Calculated properties

bare θ-TaN(0001), ending in Ta, Mo atom (in ClMo; bonded to Cl, and to 3 Ta of the surface) of reacted MoO2Cl2 (split into ClMo (on Ta), 2 × O (on Ta) and Cl (on Ta)), surface coverage 1.12 nm⁻²
functional: r2SCAN+rVV10
remark: the surface is metastable, as it has a lower form; other products may be lower
interatomic distance between bonded Mo and Cl atoms: 2.58 Å
minimum adsorbate–substrate bond length d(Mo–Ta): 2.50 Å
maximum bond length r$_{max}$(Mo–Ta_surf): 2.71 Å
height z (z = 0 at the top heavy atom of the adsorbate-free surface): 1.9 Å